Calculated properties

C14H6BiClN2O4 (space group P-1) by r2SCAN+rVV10 -> shear modulus 6.8 GPa, Young's modulus 17.9 GPa, Poisson ratio 0.32, density 2.73 g/cm³, hydrostatic bulk modulus 14.9 GPa, universal anisotropy index 5.8
Mg2FeIr5B2 (space group P4/mbm) by r2SCAN meta-GGA -> shear modulus 121 GPa, Young's modulus 311 GPa, Poisson ratio 0.28, density 14.1 g/cm³, hydrostatic bulk modulus 238 GPa, universal anisotropy index 0.09
Mg4Cu2Zn3 (space group C2/m) by r2SCAN meta-GGA -> shear modulus 33.3 GPa, Young's modulus 85.4 GPa, Poisson ratio 0.28, density 4.63 g/cm³, hydrostatic bulk modulus 63.7 GPa, universal anisotropy index 0.96
Cu3ScSe3 (space group R-3) by r2SCAN meta-GGA -> shear modulus 33.1 GPa, Young's modulus 86.0 GPa, Poisson ratio 0.30, density 6.07 g/cm³, hydrostatic bulk modulus 70.7 GPa, universal anisotropy index 0.26; vs experiment: Cu3ScSe3 (trigonal, P-3): density 6.5 g/cm³ (X-ray)
BaIrSn (space group C2/m) by r2SCAN meta-GGA -> shear modulus 21.9 GPa, Young's modulus 55.4 GPa, Poisson ratio 0.27, density 8.63 g/cm³, hydrostatic bulk modulus 37.7 GPa, universal anisotropy index 1.8
Cs2KTbCl6 (space group Fm-3m) by r2SCAN+rVV10 -> shear modulus 9.4 GPa, Young's modulus 24.6 GPa, Poisson ratio 0.31, density 3.29 g/cm³, hydrostatic bulk modulus 21.1 GPa, universal anisotropy index 4.0
Y4NiSn8 (space group Pmm2) by r2SCAN meta-GGA -> shear modulus 40.4 GPa, Young's modulus 101 GPa, Poisson ratio 0.25, density 6.97 g/cm³, hydrostatic bulk modulus 66.6 GPa, universal anisotropy index 0.27
GaZrSbO6 (space group P42nm) by r2SCAN meta-GGA -> shear modulus 102 GPa, Young's modulus 263 GPa, Poisson ratio 0.29, density 6.08 g/cm³, hydrostatic bulk modulus 207 GPa, universal anisotropy index 1.1